First-principles data

GeSiC2 (P-4m2, No. 115), +1% equibiaxial strain in (001) | LDA (VWN) | theoretical electronic band gap: 1.55 eV